Calculated properties

At the LAK on r²SCAN geometries level, an O atom (bonded to 4 In; 3.43 Å from the defect) at an O vacancy (charge +2; the missing O was bonded to 4 In; nearest metals In at 2.0 Å, In at 2.4 Å, In at 2.5 Å, In at 2.7 Å and In at 3.2 Å) in amorphous In2O3 (remark: such values missed their lab check; a learned potential made the glass; includes a lasting rearrangement of the glass) shows a ¹⁷O C_Q of -2.18 MHz.

At the DFT-r2SCAN level, an O atom (bonded to 2 In and 2 Zn; 1.81 Å from the defect) at interstitial H (charge +1; as a hydroxyl; nearest metals Zn at 2.3 Å, Zn at 2.5 Å, In at 2.5 Å, In at 2.6 Å and In at 2.8 Å) in amorphous InGaZnO4 (remark: such values missed their lab check; a learned potential made the glass) shows a ¹⁷O C_Q of -3.48 MHz and an asymmetry parameter η of the electric field gradient tensor of 0.41.

According to DFT-r2SCAN, an O atom (bonded to 2 In and 1 Ga; 1.86 Å from the defect) at interstitial H (charge -1; as a hydroxyl; nearest metals In at 2.4 Å, In at 2.5 Å, Ga at 2.9 Å, Ga at 2.9 Å and In at 3.1 Å) in In-Ga-Zn oxide (amorphous, 4:2:3 metal atomic ratio) (remark: such values missed their lab check; a learned potential made the glass; it may ionize in a larger cell; metals trap two of the electrons, and in HSE06 such forms are almost never as stable as charge +1; includes a lasting rearrangement of the glass) has a ¹⁷O C_Q of 3.55 MHz and an asymmetry parameter η of the electric field gradient tensor of 0.65.

At the LAK on r²SCAN geometries level, an O atom (bonded to 1 In and 3 Ga; to 1 In and 2 Ga without the defect; 2.43 Å from the defect) at an O vacancy holding one H (charge +1; as H on metal; the missing O was bonded to 3 Ga; nearest metals Ga at 1.8 Å, Ga at 2.0 Å, Ga at 2.2 Å, Ga at 3.1 Å and Zn at 3.1 Å) in In-Ga-Zn oxide (amorphous, 1:4:1 metal atomic ratio) (remark: such values missed their lab check; a learned potential made the glass) shows a ¹⁷O C_Q of 2.64 MHz.